When N_{i} in bixbyite indium(III) oxide (space group Ia-3) (charge +1, spin 1, about C1 symmetry, nucleus: In with 5 O at 2.08 to 2.20 Å and 1 N at 2.25 Å, 2.25 Å from the atom with the most spin) is calculated with DD-PBE0 on HSE06 geometries, the quadrupolar coupling constant C_Q of ¹¹⁵In is 163 MHz and the atomic spin population (Voronoi partitioning) is 0.024 electrons.

We ran DD-PBE0 on HSE06 geometries on N on O's site next to Zn on Ga's site in InGaZnO4 (space group P2/m) (Ga and Zn ordered in rows, charge +1, spin 1/2, on the O site with 2 Ga and 2 Zn at a mean 1.99 Å, about Cs symmetry, nucleus: In with 5 O at 2.10 to 2.17 Å, 4.1 Å from the atom with the most spin, mean of 2 alike) (remark: this charge is never the stable one) and found that its quadrupolar coupling constant C_Q of ¹¹⁵In is 270 MHz and its atomic spin population (Voronoi partitioning) is 0.001 electrons.